CaCu5 (space group P6/mmm) | DFT-r2SCAN | calculated density 6.72 g/cm3 | energy relative to the most stable decomposition products -30 meV atom⁻¹ | atomisation energy per atom 3.71 eV per atom | DOS at EF 0.38 per eV per atom